compound & system & functional & remark & result \\
\hline
lutetium-doped Hf0.5Zr0.5O2 in the polar Pca2_1 phase, Lu on 6.25% of cation sites with compensating V_O on 1.56% of O sites & (001) film at 0% biaxial strain, one quasi-random Hf15Zr15Lu2O63 cell, uniform polarization reversal through the tetragonal structure & r²SCAN & not checked against measurements & transition-state energy for polarization switching, relative to the initial polar state 49.8 meV per formula unit; ΔE between final and initial polarization states, E_final − E_initial, with dopants kept on their original sites 11.0 meV per formula unit; switched charge density along c divided by two (P_s) 47.7 μC/cm² \\
Ir(111) (clean surface) & ordered monolayer of the carboxylic acid C12H24O2 (R-COOH → RCOO* + ½ H2, R = undecyl), 5.24 molecules per nm², 1 per cell & BEEF-vdW on rev-vdW-DF2 geometries & not checked against measurements; a thicker slab probably binds a little more strongly & per-molecule reaction energy ΔE_r (from the uncoated surface and gaseous reactant, ΔE_r < 0 favorable) -1.17 eV \\
C2 adsorbed on Rh(111) precovered with 3.0 CHC per nm² & 1.01 nm² cell & rev-vdW-DF2 & - & q_ads (Bader) -0.68 e; ΔWF on adsorption 0.11 eV; highest harmonic wavenumber of the adsorbate 1240 cm⁻¹ \\
diffusion of the interstitial H along the Σ5 (210)[001] symmetric tilt grain boundary in fluorite NiSi2 & - & PBEsol & not checked against measurements & migration activation energy E_a,m parallel to [001] 1.03 eV; migration activation energy E_a,m parallel to [1-20] 1.11 eV; lowest activation energy for migration along the boundary minus that in the bulk 0.62 eV; migration barrier in the easiest direction minus the bulk's, plus the segregation energy -0.53 eV \\